Simulation summary

formula & symmetry & case & theory & result \\
\hline
CGe$_3$ & P3m1, #156 & -2.4% uniaxial strain along [11-20] & PBE+D3 & electronic DOS in a window of about ±0.2 eV centered on the Fermi energy 0.172 states/eV per atom \\
Mg4CdO5 & Immm & at 8 GPa & HSE06@PBE & calculated E$_{gap}$ 4.12 eV \\
AlAsGa$_3$P$_3$ & R3m, #160 & -4.5% biaxial strain in the (11-20) plane, other dimensions held & DFT (PBEsol) & orientationally averaged effective hole mass (harmonic average) 0.266 m_0; strain energy 58.46 meV/atom; mean biaxial stress (tension positive) -10.78 GPa \\
BaCuO$_3$Sr & Imm2, #44 & - & DFT (PBE) & formation energy -1.99 eV per atom \\